DFT results

Task: estimate the DD-PBE0 result for the N dopant at the O site of amorphous Ga-Zn-O with cation ratio Ga:Zn = 2:1 (in place of an O atom that was bonded to Ga at 1.83 and 1.94 Å and Zn at 2.09 Å, Fermi level at the bottom of the conduction band, with 1/2 N2 and 1/2 O2 as references) (remark: a learned potential made the glass; not checked against measurements, and a related check on crystals missed; one site in one model; includes a lasting rearrangement of the glass).
Answer: charged-state formation energy (q = +1) 7.29 eV